Simulation summary

We ran r2SCAN ΔSCF on InGaZnO4 quenched into the amorphous state at 3 K ps⁻¹ (quenched sample no. 4, free of defects) (remark: such values missed their lab check; a learned potential made the glass) and found that its change in the mean binding-energy difference O 1s less In 3d (relative to crystalline In2O3) is 0.20 eV, its change in the mean binding-energy difference O 1s less Ga 2p (relative to crystalline β-Ga2O3) is -0.19 eV and its change in the mean binding-energy difference O 1s less Zn 2p (relative to crystalline ZnO) is -0.38 eV.
We ran PBE0-D3(BJ) on r2SCAN+rVV10 geometries on one H2 molecule in low-density amorphous SiO2 network (most favorable site in one cell, center to nearest glass atom 3.11 Å before insertion, shortest contact after insertion 2.87 Å for H–O) (remark: not checked against measurements; the glass is a bond-switching model) and found that its solution energy (from the free gas, negative if bound) is -0.14 eV.
When the reaction Ru(dmbd)(CO)2* + H2 → Ru(dmbd)(CO)2(H2) (which leaves the surface) on Ru(dmbd)(CO)2* on a-HfO2 (6.7 OH per nm²), formed via Ru(dmbd)(CO)3 → Ru(dmbd)(CO)2* + CO (supercell area of 1.19 nm²) is calculated with r2SCAN+rVV10 (remark: one patch of a glass that a learned potential made; the precursor's own reaction is doubtful; the reference surface relaxed to a lower form; the saddle may be that of another motion), the Bader charge of the reacting O atom at the transition state is -1.34 e and the Bader charge of the reacting Ru atom at the transition state is 0.77 e.
We ran r2SCAN+rVV10 on atomic N adsorbed on Ge(100)-(2×1), with one H on each dimer atom (coverage 0.78 per nm²) (remark: at best metastable, as a reacted form is lower in r2SCAN+rVV10; a bond of the surface opens) and found that its net Bader charge on the adsorbate is -1.22 e, its vacuum level shift on adsorption is 0.30 eV and its magnitude of the adsorbate's Hirshfeld spin moment is 0.54 μB.
When the etch step (*Si)2(*SiF)SiF → the surface without it + SiF2(g) (SiF2 leaving, with its neighbour's F; once the site has reacted with 1 F2) on bare Si(100), with buckled dimers (p(2×2)) (1.18 nm² cell) is calculated with r2SCAN+rVV10 (remark: this method missed its lab check on desorption; for the first to leave a perfect terrace; other bonds change too), the reaction energy (to the separated products) is 4.77 eV.
When the bond scission of adsorbed CH3I that gives CH3* and I* on molybdenum (110) is calculated with rev-vdW-DF2, the C-I distance in the transition state (breaking bond) is 2.61 Å, the magnitude of the transition state's imaginary frequency (rigid slab) is 195 cm-1, the net Bader charge on the adsorbate in the transition state is -0.36 e and the zero-point correction to the forward barrier is -0.06 eV.
We ran r2SCAN+rVV10//rev-vdW-DF2 on surface-bound Ru(c-C(CHCH3)CHCHCHCHCH) on Ru (10-11) (remark: the same calculation in rev-vdW-DF2 missed its lab check) and found that its formation energy (against Ru(s), CH4(g) and H2(g)) is 6.45 eV.